Cr3Se4 (C2/m): calculated and measured properties

Density: calculated: PBE 5.88 g/cm³; PBEsol 6.014 g/cm³ | lab: 5.818 g/cm³ (monoclinic, NiAs-related, X-ray density, X-ray diffraction)